{"compound": "CaAl2O4", "space_group": "P21/m, No. 11", "method": "Boltzmann equation in the hybrid HSE06", "wave-like tunneling fraction of κL at 300 K from the Boltzmann transport equation with HSE06 [%]": 3.62, "HSE06 Boltzmann-transport lattice thermal conductivity anisotropy (highest/lowest direction) at 300 K": 1.81, "lowest principal lattice thermal conductivity κ_lat at T = 300 K with the HSE06 hybrid functional [W/m·K]": 11.57, "average fractional linewidth Γ/ω at T = 300 K from the HSE06 phonon BTE [%]": 1.10, "HSE06-BTE ⟨κl⟩ at 300 K [W/m·K]": 15.97}
{"compound": "CuGeAsTe", "space_group": "R3m, No. 160", "method": "Boltzmann equation in the hybrid HSE06", "wave-like tunneling fraction of κL at 300 K from the Boltzmann transport equation with HSE06 [%]": 0.41, "mean phonon Γ/ω (HSE06, 300 K) [%]": 0.9}
{"compound": "MgZnS2", "space_group": "P-4m2, No. 115", "method": "Boltzmann equation in the hybrid HSE06", "wave-like tunneling fraction of κL at 300 K from the Boltzmann transport equation with HSE06 [%]": 0.53, "HSE06 Boltzmann-transport lattice thermal conductivity anisotropy (highest/lowest direction) at 300 K": 1.25, "HSE06 Boltzmann-transport lattice thermal conductivity κl along the poorest-conducting direction at 300 K [W/m·K]": 14.93, "average fractional linewidth Γ/ω at T = 300 K from the HSE06 phonon BTE [%]": 0.94, "κl,avg (HSE06, T = 300 K) [W/m·K]": 17.45}
{"compound": "B20 RuGe", "method": "Boltzmann equation in the hybrid HSE06", "wave-like tunneling fraction of κL at 300 K from the Boltzmann transport equation with HSE06 [%]": 1.31, "HSE06 Boltzmann-transport lattice thermal conductivity anisotropy (highest/lowest direction) at 300 K": 1.00, "HSE06 Boltzmann-transport lattice thermal conductivity κl along the poorest-conducting direction at 300 K [W/m·K]": 11.66, "average fractional linewidth Γ/ω at T = 300 K from the HSE06 phonon BTE [%]": 0.53, "HSE06-BTE ⟨κl⟩ at 300 K [W/m·K]": 11.66, "directionally averaged HSE06 κL at 300 K with 50 nm grains [W/m·K]": 6.2}
{"compound": "La2CuInS5", "space_group": "Pnma, No. 62", "method": "Boltzmann equation in the hybrid HSE06", "wave-like tunneling fraction of κL at 300 K from the Boltzmann transport equation with HSE06 [%]": 26.94, "HSE06 Boltzmann-transport lattice thermal conductivity anisotropy (highest/lowest direction) at 300 K": 2.08, "HSE06 Boltzmann-transport lattice thermal conductivity κl along the poorest-conducting direction at 300 K [W/m·K]": 0.76, "average fractional linewidth Γ/ω at T = 300 K from the HSE06 phonon BTE [%]": 5.09, "κl,avg (HSE06, T = 300 K) [W/m·K]": 1.11}
{"compound": "BaSnS2", "space_group": "P21/c", "method": "Boltzmann equation in the hybrid HSE06", "wave-like tunneling fraction of κL at 300 K from the Boltzmann transport equation with HSE06 [%]": 8.51, "HSE06 Boltzmann-transport lattice thermal conductivity anisotropy (highest/lowest direction) at 300 K": 2.50, "HSE06 Boltzmann-transport lattice thermal conductivity κl along the poorest-conducting direction at 300 K [W/m·K]": 0.72, "average fractional linewidth Γ/ω at T = 300 K from the HSE06 phonon BTE [%]": 2.70, "HSE06-BTE ⟨κl⟩ at 300 K [W/m·K]": 1.24, "directionally averaged HSE06 κL at 300 K with 20 nm grains [W/m·K]": 0.720}
{"compound": "Nd3TmO6", "space_group": "R-3, No. 148", "method": "Boltzmann equation in the hybrid HSE06", "wave-like tunneling fraction of κL at 300 K from the Boltzmann transport equation with HSE06 [%]": 4.50, "HSE06 Boltzmann-transport lattice thermal conductivity anisotropy (highest/lowest direction) at 300 K": 1.11, "HSE06 Boltzmann-transport lattice thermal conductivity κl along the poorest-conducting direction at 300 K [W/m·K]": 9.12, "average fractional linewidth Γ/ω at T = 300 K from the HSE06 phonon BTE [%]": 1.81, "κl,avg (HSE06, T = 300 K) [W/m·K]": 9.76}
{"compound": "Tb3GaTe2", "space_group": "Immm, No. 71", "method": "Boltzmann equation in the hybrid HSE06", "wave-like tunneling fraction of κL at 300 K from the Boltzmann transport equation with HSE06 [%]": 1.61, "average fractional linewidth Γ/ω at T = 300 K from the HSE06 phonon BTE [%]": 0.72}
{"compound": "V2O3F3", "space_group": "P1", "method": "Boltzmann equation in the hybrid HSE06", "wave-like tunneling fraction of κL at 300 K from the Boltzmann transport equation with HSE06 [%]": 7.53, "mean phonon Γ/ω (HSE06, 300 K) [%]": 3.0}
{"compound": "SnW2O8", "space_group": "P2/c, No. 13", "method": "Boltzmann equation in the hybrid HSE06", "wave-like tunneling fraction of κL at 300 K from the Boltzmann transport equation with HSE06 [%]": 3.59, "HSE06 Boltzmann-transport lattice thermal conductivity anisotropy (highest/lowest direction) at 300 K": 1.39, "HSE06 Boltzmann-transport lattice thermal conductivity κl along the poorest-conducting direction at 300 K [W/m·K]": 7.66, "average fractional linewidth Γ/ω at T = 300 K from the HSE06 phonon BTE [%]": 1.40, "κl,avg (HSE06, T = 300 K) [W/m·K]": 8.9}
{"compound": "calcium ferrite-type SrIn2O4", "method": "Boltzmann equation in the hybrid HSE06", "wave-like tunneling fraction of κL at 300 K from the Boltzmann transport equation with HSE06 [%]": 6.84, "ratio of the largest to the smallest principal lattice thermal conductivity at 300 K calculated with the HSE06 hybrid functional": 2.1, "lowest principal lattice thermal conductivity κ_lat at T = 300 K with the HSE06 hybrid functional [W/m·K]": 4.56, "mean phonon Γ/ω (HSE06, 300 K) [%]": 2.2, "HSE06-BTE ⟨κl⟩ at 300 K [W/m·K]": 6.40}
{"compound": "Ga4GeSb2Se", "space_group": "I-42m, No. 121", "method": "Boltzmann equation in the hybrid HSE06", "wave-like tunneling fraction of κL at 300 K from the Boltzmann transport equation with HSE06 [%]": 1.41, "HSE06 Boltzmann-transport lattice thermal conductivity anisotropy (highest/lowest direction) at 300 K": 1.15, "HSE06 Boltzmann-transport lattice thermal conductivity κl along the poorest-conducting direction at 300 K [W/m·K]": 7.47, "average fractional linewidth Γ/ω at T = 300 K from the HSE06 phonon BTE [%]": 0.96, "HSE06-BTE ⟨κl⟩ at 300 K [W/m·K]": 8.21, "directionally averaged HSE06 κL at 300 K with 20 nm grains [W/m·K]": 2.24}
{"compound": "Cu2ZnGeTe2S2", "space_group": "C2, No. 5", "method": "Boltzmann equation in the hybrid HSE06", "wave-like tunneling fraction of κL at 300 K from the Boltzmann transport equation with HSE06 [%]": 1.62, "HSE06 Boltzmann-transport lattice thermal conductivity anisotropy (highest/lowest direction) at 300 K": 1.15, "HSE06 Boltzmann-transport lattice thermal conductivity κl along the poorest-conducting direction at 300 K [W/m·K]": 4.89, "mean phonon Γ/ω (HSE06, 300 K) [%]": 2.4, "HSE06-BTE ⟨κl⟩ at 300 K [W/m·K]": 5.30}
{"compound": "NiGe(BO3)2", "space_group": "R-3", "method": "Boltzmann equation in the hybrid HSE06", "wave-like tunneling fraction of κL at 300 K from the Boltzmann transport equation with HSE06 [%]": 1.40, "average fractional linewidth Γ/ω at T = 300 K from the HSE06 phonon BTE [%]": 0.88}
{"compound": "beta-Al2TiO5", "method": "Boltzmann equation in the hybrid HSE06", "wave-like tunneling fraction of κL at 300 K from the Boltzmann transport equation with HSE06 [%]": 7.72, "average fractional linewidth Γ/ω at T = 300 K from the HSE06 phonon BTE [%]": 2.79, "HSE06-BTE ⟨κl⟩ at 300 K [W/m·K]": 11.43, "lab value": "thermal conductivity 2 W/(m K) (tialite, ceramic, sintered at 1500 C, density only 2.9-3.0 g/cm3)"}
{"compound": "CaNb2O6", "space_group": "Pbcn", "method": "Boltzmann equation in the hybrid HSE06", "wave-like tunneling fraction of κL at 300 K from the Boltzmann transport equation with HSE06 [%]": 15.29, "HSE06 Boltzmann-transport lattice thermal conductivity anisotropy (highest/lowest direction) at 300 K": 1.95, "HSE06 Boltzmann-transport lattice thermal conductivity κl along the poorest-conducting direction at 300 K [W/m·K]": 2.86, "average fractional linewidth Γ/ω at T = 300 K from the HSE06 phonon BTE [%]": 2.13, "HSE06-BTE ⟨κl⟩ at 300 K [W/m·K]": 3.79, "directionally averaged HSE06 κL at 300 K with 20 nm grains [W/m·K]": 2.2}